crystal; symmetry; case; functional; remark; WF [eV]
CePd2Si2; I4/mmm; (100) surface, 8.3 Å film; r²SCAN; doubtful; 3.98